When V_O near the orthorhombic Hf0.5Zr0.5O2(100)/amorphous SiO2 interface (a-SiO2 side, 3.3 Å from interface 2, site with 2 Si nearest neighbors) is calculated with HISS (remark: one site in one model; shallow levels aren't counted), the q_stable at E_F = E_VBM of orthorhombic Hf0.5Zr0.5O2 is 2 e and the lowest-formation-energy charge state at the CBM of orthorhombic Hf0.5Zr0.5O2 is 0.00 e.